{"formula": "12.8 S atoms nm⁻² on initially bare CoSi₂(111) ending in a Si-Co-Si trilayer", "case": "1.10 nm² cell", "xc": "r²SCAN+rVV10", "remark": "a rebuilt layer, which a real surface needn't reach", "broken back-bond count per simulation cell": 12}
{"formula": "initially bare rutile GeO₂(110) surface at HBr coverage of 3.7 nm⁻²", "case": "1.07 nm² cell", "xc": "r²SCAN+rVV10", "remark": "sensitive to the slab's thickness", "broken back-bond count per simulation cell": 0}
{"formula": "Si(110) terminated with 1 ML H (one per top Si atom) and loaded with 1.6 HF/nm²", "case": "1.25 nm² cell", "xc": "r²SCAN+rVV10", "remark": "a rebuilt layer, which a real surface needn't reach", "broken back-bond count per simulation cell": 3}
{"formula": "initially bare Au(100), after adsorbing 0.7 H per nm²", "case": "1.34 nm² cell", "xc": "r²SCAN+rVV10", "broken back-bond count per simulation cell": 0}